As₂Ca (Cmcm, orthorhombic) | r²SCAN | volume per atom: 22.4 Å³/atom
Na2LaNpO6 (P21/c) | r²SCAN | mean Bader effective charge QB of Na: 0.89 e | mean Bader effective charge QB of La: 2.19 e | mean Bader effective charge QB of Np: 2.92 e | mean Bader effective charge QB of O: -1.15 e
Lu2FeTiO6 (P-1) | r2SCAN+U | Ti 3d orbital occupancy per atom: 1.9 | Ti 3d-band center vs. VBM (occupied states): -4.91 eV | O 2p orbital occupancy per atom: 5.0 | O 2p-band center vs. VBM (occupied states): -3.98 eV
CoCuTi (Cmcm, orthorhombic) | r²SCAN | first-neighbor distance r(Cu–Cu): 2.36 Å | shortest Co–Cu distance: 2.47 Å | shortest Ti–Co distance: 2.47 Å
BaBi₂O₆ (Fddd, orthorhombic) | r²SCAN | splitting of the top two valence bands: 0.05 eV
GaLaO₆Te (P3̄1c, trigonal) | r²SCAN | K/G: 2.44 | speed of longitudinal sound waves: 6.15 km s⁻¹ | vt: 3.17 km s⁻¹ | average sound velocity: 3.55 km s⁻¹ | characteristic Debye temperature Θ: 445 K | minimum phonon thermal conductivity: 1.2 W m⁻¹ K⁻¹
MnNNi₂Rh (P4/mmm, tetragonal) | r²SCAN | ⟨V_Bader⟩(Mn): 9.4 Å3 | ⟨V_Bader⟩(Ni): 10.1 Å3 | ⟨V_Bader⟩(Rh): 17.5 Å3 | ⟨V_Bader⟩(N): 8.1 Å3
ordered Rb₀.₅Li₀.₅HoO₂ (Cmcm, orthorhombic) | r²SCAN | electron effective mass along the a axis: 0.42 m0 | effective mass of electrons along the crystallographic b axis: 0.96 m0 | conduction-band effective mass along c: 1.4 m0